formula; symmetry; system; method; remark; defect formation energy at mid-gap [eV]
delafossite LaCuO2; -; V(La) center, at the allowed chemical potentials that minimize its formation energy; r²SCAN with HSE06 band edges; further charges may be stable; 2.43
LaZnPO; P4/nmm; Ni(Zn) center, at the allowed chemical potentials that minimize its formation energy; r²SCAN with HSE06 band edges; further charges may be stable; 0.88
BiPO4; P2_1/m; Tb(Bi) center, at the allowed chemical potentials that minimize its formation energy; r²SCAN with HSE06 band edges; further charges may be stable; 0.47
orthorhombic GeS; Pnma; F(S) center, at the allowed chemical potentials that minimize its formation energy; r²SCAN+rVV10 with HSE06 band edges; -; 1.26
Sr2ZnO3; Pnma; F(O) center, 4c site (0.17, 0.25, 0.77), most favorable growth conditions for this defect; r²SCAN with HSE06 band edges; further charges may be stable; -0.08
cubic perovskite CsCaF3; Pm-3m; S on F's site, in the growth that favours it most; r²SCAN with HSE06 band edges; further charges may be stable; 2.66
K2TeI6; P2_1/c; Ba(K) center, chemical potentials set by the host's decomposition products; r²SCAN+rVV10 with HSE06 band edges; further charges may be stable; 0.31
BaTa2O6; P-31m; Fe(Ta) center, at the allowed chemical potentials that minimize its formation energy; r²SCAN with HSE06 band edges; -; 0.77